{"compound": "AlN", "space_group": "P6₃mc, #186", "system": "wurtzite, (0001)[11̄00] shear under constant 2 GPa hydrostatic tension, other stress components relaxed, stress and strain relative to the hydrostatic state", "method": "RPBE", "true stress in shear at 21% strain [GPa]": 17.7, "true stress in shear at 24.5% strain [GPa]": 19.0, "true stress in shear at 28% strain [GPa]": 19.8, "true stress in shear at 29.9% strain [GPa]": 19.9, "true stress in shear at 31.5% strain [GPa]": 19.9, "true stress in shear at 33.2% strain [GPa]": 19.4}
{"compound": "Si", "space_group": "Fd3̄m, #227", "system": "sheared along [112̄] on the (111) plane with hydrostatic pressure held at 4 GPa, remaining stresses relaxed, stress and strain referenced to the hydrostatically compressed crystal", "method": "r2SCAN", "true stress in shear at 42% strain [GPa]": 8.23}